DFT results

Formula; Functional; Remark; Result
CuAl(10-1) (C2/m)/In4Sn3O12(001) (P-1); r2SCAN+rVV10 with HSE06 band edges; this method failed a lab check: a barrier's change between two metals on one substrate; "electron barrier -0.958 eV; hole barrier 3.74 eV"
NiAl(110) on CaO(001) (rock salt structure); r2SCAN+rVV10 with HSE06 band edges; -; electron barrier 2.18 eV
P63/mmc Zr(0001) on P63/mmc ScAl3C3(10-10); r2SCAN+rVV10 with HSE06 band edges; this method failed a lab check: a barrier's change between two metals on one substrate; "electron barrier 0.127 eV; hole barrier 0.602 eV"
Co(111) (Fm-3m)/OsSb2(110) (Pnnm), coincidence cell 3; r2SCAN+rVV10 with HSE06 band edges; this method failed a lab check: a barrier's change between two metals on one substrate; "electron barrier -0.0252 eV; hole barrier 0.910 eV"
Ni2B(110) (I4/mcm)/KI(100) (Fm-3m); r2SCAN+rVV10 with HSE06 band edges; this method failed a lab check: a barrier's change between two metals on one substrate; "electron barrier 1.42 eV; hole barrier 3.29 eV"
BaNbO3(111) (Pm-3m)/Ta2O5(100) (C2/c); r2SCAN+rVV10 with HSE06 band edges; this method failed a lab check: a barrier's change between two metals on one substrate; "electron barrier 0.213 eV; hole barrier 4.47 eV"
MoP(10-10) (P-6m2)/Sb2S3(100) (Pnma); r2SCAN+rVV10 with HSE06 band edges; this method failed a lab check: a barrier's change between two metals on one substrate; "electron barrier 0.467 eV; hole barrier 1.32 eV"
Ag(111) (Fm-3m)/RbHoSe2(10-14) (R-3m); r2SCAN+rVV10 with HSE06 band edges; "this method failed a lab check: a barrier's change between two metals on one substrate; 4f levels left out"; "electron barrier 0.757 eV; hole barrier 1.81 eV"
MoO2(10-1) (P2_1/c)/ZrSe3(001) (P2_1/m); r2SCAN+rVV10 with HSE06 band edges; this method failed a lab check: a barrier's change between two metals on one substrate; "electron barrier 0.914 eV; hole barrier 0.0324 eV"
Cu3Ge(100) (Pmmn)/Rb2PtC2(11-20) (P-3m1); r2SCAN+rVV10 with HSE06 band edges; this method failed a lab check: a barrier's change between two metals on one substrate; "electron barrier 0.502 eV; hole barrier 0.986 eV"
TiN(100) (Fm-3m)/CuInTe2(001) (I-42d); r2SCAN+rVV10 with HSE06 band edges; this method failed a lab check: a barrier's change between two metals on one substrate; "electron barrier 0.791 eV; hole barrier 0.0399 eV"
Au(111) (Fm-3m)/ThS2(001) (Pnma); r2SCAN+rVV10 with HSE06 band edges; this method failed a lab check: a barrier's change between two metals on one substrate; "electron barrier 0.651 eV; hole barrier 0.996 eV"
MnIr(110) (P4/mmm)/Sm2O2Te(102) (I4/mmm); r2SCAN+rVV10 with HSE06 band edges; "this method failed a lab check: a barrier's change between two metals on one substrate; 4f levels left out"; "electron barrier 1.02 eV; hole barrier 1.00 eV"
Ti4O5(100) (I4/m)/Ba3In2O6(001) (I4/mmm); r2SCAN+rVV10 with HSE06 band edges; this method failed a lab check: a barrier's change between two metals on one substrate; "electron barrier -0.407 eV; hole barrier 2.52 eV"
monolayer WSi2N4 in contact with Bi(0001); r2SCAN+rVV10 with HSE06 band edges; this method failed a lab check: a barrier's change between two contacts, against spectra; "electron barrier 0.823 eV; hole barrier 1.87 eV"
monolayer WS2 in contact with Zn(0001); r2SCAN+rVV10 with HSE06 band edges; this method failed a lab check: a barrier's change between two contacts, against spectra; "electron barrier 0.624 eV; hole barrier 1.44 eV"